When a Ba(Hf)-S(O) pair in monoclinic HfO2 (charge +1, spin 1/2, on the O site with 3 Hf at a mean 2.08 Å, about C1 symmetry, nucleus: O with 4 Hf at 2.12 to 2.29 Å and 1 O at 2.44 Å, 2.78 Å from the atom with the most spin) is calculated with HSE06 (remark: this charge is never the stable one), the site-projected net spin of p character (PAW sphere) is 0.009 electrons. We ran r²SCAN+rVV10 on the band of the symmetric C-H stretch of CH3 bonded to Si (the higher in wavenumber of 2 such; 2 modes per cell) at the reacting site after the step O-H* + HfCl4 → O-HfCl3* + HCl on α-cristobalite SiO2(101) surface with 2.4 trimethylsiloxy and 2.4 OH groups per nm² (1.6 nm² cell) (remark: such values missed their lab check in r2SCAN+rVV10; one of several forms of this termination; the product may have lower forms) and found that its intensity-weighted mean harmonic frequency is 3017 cm⁻¹, its anharmonicity-corrected wavenumber (Morse model) is 2891 cm⁻¹ and its harmonic wavenumber after deuteration (H → D) is 2169 cm⁻¹. We ran HSE06 on interstitial Pt in ZnTe [F-43m] and found that its nearest-neighbour Pt–Zn distance, charge state +1 is 2.59 Å. We ran PBE0-D3(BJ)//ωB97X-D3(BJ) on the metathesis reaction PtCl2(CO)2 + In(CH3)3 → Pt(CH3)Cl(CO)2 + In(CH3)2Cl in the gas phase (remark: not checked against measurements) and found that its activation enthalpy ΔH‡ at 298 K for the singlet pathway from isolated reactants is 23.9 kJ/mol. We ran r²SCAN with HSE06 band edges on Au on Al's site in ScAl7N8 [Cm] (an ordered alloy, on the 2a site with 4 N neighbours at a mean 1.91 Å) and found that its ZPL position for electron capture by a center of charge -1 is 2.68 eV, its structural relaxation energy after a defect of charge -1 captures an electron is 0.52 eV, its mean phonon energy Eph for capture of an electron by the -1 charge state is 78 meV, its lower limit on the Huang–Rhys factor for electron capture by a center of charge -1 is 6.6, its classical barrier for electron capture by multiphonon emission at a center of charge -1 is 2.27 eV and its luminescence band width at 300 K for capture of an electron by the defect with charge -1 is 0.50 eV. We ran DD-r²SCAN on a Ga(Al)-Si(Al) pair in corundum (Al2O3) (in its lowest form at each charge) (remark: not checked against measurements) and found that its P_min (q = +1, EF at VBM), lowest principal value of the elastic dipole tensor Pij (P > 0 for expansion) is -3.0 eV, its middle of the three eigenvalues of the elastic dipole P, charge state q = +1, Fermi level pinned at the VBM, P > 0 for expansion is -2.3 eV and its elastic dipole tensor, max. principal value (q = +1, EF at VBM, > 0 for expansion) is 5.4 eV. When P(i) in ordered Ga0.875Al0.125As [F-43m] (an ordered alloy) is calculated with G0W0@r²SCAN + r²SCAN relaxation energies (remark: a lower state may be missing; spin-orbit coupling matters here, and is left out; a charge may not be stable; not converged with the cell's size; not checked against measurements), the (+1/0) charge transition level above the VBM is 0.90 eV and the (0/-1) charge transition level above the VBM is 0.93 eV. When Ag(Hf) in ordered Hf0.5Zr0.5O2 [Pc] (polar orthorhombic phase, Hf and Zr in alternate (001) planes, charge +1, spin 1, about C1 symmetry, nucleus: Zr with 7 O at 2.02 to 2.26 Å, 4.37 Å from the atom with the most spin) is calculated with HSE06 (remark: hardly checked against measurements for such a metal; a lower, rearranged state exists; the isotropic part is numerically unsure by about 3 MHz; the isotropic part lacks core polarization), the ⁹¹Zr Fermi contact term A_iso is 6.67 MHz. We ran optB88-vdW//rev-vdW-DF2 on the reaction CH3CH2OH* → CH3CH2O* + H* on Mo(110) precovered with 2.3 (EtCp) per nm² (1.75 nm² cell) (remark: the same calculation in rev-vdW-DF2 missed its lab check on clean surfaces' barriers) and found that its forward barrier Ea,fwd, referenced to the adsorbed reactant is 0.13 eV and its Ea,rev (from separately adsorbed products) is 1.95 eV. When Ge migration by the interstitial mechanism in wurtzite BeO [P63mc] (path: the lowest for long-range travel within one plane, charge 0) is calculated with r²SCAN (remark: a rival form or path lies close; not checked against measurements), the activation volume for migration (positive when the barrier increases with pressure) is 3.5 Å^3, the rate of change of the diffusion barrier with equibiaxial tensile strain in the (001) plane is -305 meV/%, the smallest signed change in migration barrier per unit tensile strain over all orientations, uniaxial stress along [100] is -139 meV/% and the highest change in migration barrier per unit tensile strain over all orientations, uniaxial stress along [100] is -103 meV/%. When a substrate-free GeO2 film (tetragonal rutile, P42/mnm) with (101) orientation and 6 layers of cations (2×1 cell, with 1 × (O replaced by 2 F) on each face per 46 Å² cell) is calculated with one-shot HSE06 on r²SCAN+rVV10 orbitals and geometries (remark: not checked against measurements), the γ_surf (mean of both faces, relative to the crystal and free HF and H2O at 0 K) is 1.1 J m-2, the energy relative to bulk rutile (P42/mnm) and free HF and H2O at 0 K is 253.1 meV per cation, the surface reaction energy for HF on the bare film, per O swapped for 2 F with H2O eliminated (negative if downhill) is -1.595 eV and the change in ionization potential relative to the bare film (from the bulk VBM, averaged over both surfaces) is 1.52 eV. We ran r²SCAN on a free-standing 0.56 nm diameter [110] nanowire of Al3Hf [I4/mmm] (D022 structure, 8 atoms per repeat, as Al6Hf2) (remark: partly reconstructed from the ideal cut; magnetic here, unlike the bulk, perhaps spuriously; functionals differ widely on its moments) and found that its Fermi-level DOS per atom is 0.406 states/(eV atom).